Calculated properties

Compound, Symmetry, Case, Theory, Remark, Result
Ag5PdSn2, Pmm2, -, MACE-MPA-0 (machine-learned potential), -, formation energy -0.10 eV per atom
VGe2Bi, R3m, -, DFT-PBEsol, doubtful: it includes the strain energy of another functional's geometry, formation energy 0.28 eV per atom
GaAl2Bi3, Imm2, -, DFT-PBEsol, -, formation energy 0.09 eV per atom
WAlN2, P3m1, "(0001) biaxial strain, ε = -1.2%", PW91, -, density of states within about 0.2 eV of the Fermi level 0.658 states/eV per atom; mean Fermi velocity 2.427 10⁵ m/s
Hf2SiN4, I-42d, "(001) biaxial strain, ε = +2.4%", MACE-MPA-0+D3(BJ) (machine-learned potential), -, volume 12.5 Å³ per atom
MgSc2O4, I4/mmm, -, rSCAN, -, hole mass (harmonic mean over directions) 1.082 m_e
La2YLuO6, Cm, -, HSE06@PBE, -, calculated smallest direct gap 5.959 eV
Sr2HfZrO6, I4/m, -, SevenNet-0 (machine-learned potential), -, volume 14.2 Å³ per atom